Calculated properties

Q: What does PBEsol+DMFT give for Se1 V1 in P63/mmc (-1% biaxial strain in the (0001) plane) (remark: not the ground state)?
A: The largest local d moment surviving at long times in the paramagnet is 2.943 μB and the largest instantaneous d-electron local moment is 3.096 μB.